Crystal & System & Method & Remark & Transition-state interatomic distance of the H–H bond made in the reaction [Å] & TS bond length of the O–H bond that is cleaved [Å] & TS bond length of the Ga–H bond that is cleaved [Å] & Lower limit of the transition-state imaginary frequency [cm⁻¹] \\
\hline
H/GaN(0001) & reaction H2O(g) + H* → OH* + H2(g) (exchange with a surface group; the molecule's H atom bonds to the surface group's H atom, and the rest of the molecule stays on the surface) at a surface Ga atom, 75% H coverage of the top-layer atoms, lateral cell area 1.05 nm² & r²SCAN+rVV10 & the saddle covers only part of the step & 0.75 & 2.36 & 2.56 & 136 \\